First-principles data

Q: What does HSE06 give for a Si vacancy near the SiO<sub>2</sub> interface with fully relaxed (001)-oriented Si<sub>0.75</sub>Ge<sub>0.25</sub> (7.9 Å into the Si0.75Ge0.25 from interface 1, at a site bonded to 1 Ge + 3 Si) (remark: one site in one model; the defect moves or rebonds away from this site; this method missed its lab check; includes rebonding)?
A: The vertical transition level relative to the valence band maximum of Si<sub>0.75</sub>Ge<sub>0.25</sub>, q = 0 → -1 is 0.62 eV, the E<sub>rel</sub> (q: 0 → -1, after the vertical transition) is 0.19 eV, the vertical transition level relative to the valence band maximum of Si<sub>0.75</sub>Ge<sub>0.25</sub>, q = -1 → 0 is 0.15 eV, the E<sub>rel</sub> (q: -1 → 0, after the vertical transition) is 0.28 eV and the ΔQ (0/-1) is 11.8 amu^½ Å.